Formula; Symmetry; System; Method; Remark; log₁₀ c_v for 50% P trapping at 100 °C (c_v in vacancies per host atom); log₁₀ c_v for 50% P trapping at 400 °C (c_v in vacancies per host atom); log₁₀ c_v for 50% P trapping at 800 °C (c_v in vacancies per host atom)
Ti2AlC; P63/mmc; P trapped at a vacancy of C; r2SCAN+rVV10 on rescaled r2SCAN geometries; not checked against measurements; -22.7; -12.5; -7.7
TiC; Fm-3m; P trapped at a vacancy of Ti; r²SCAN; "not checked against measurements; the lowest interstitial has a host atom off its site, which may take a high barrier to reach; in the undisturbed crystal it would dissolve less, bind to vacancies more strongly and perhaps move faster; the lone vacancy reconstructs, with host C displaced off the lattice sites"; -74.5; -41.0; -25.5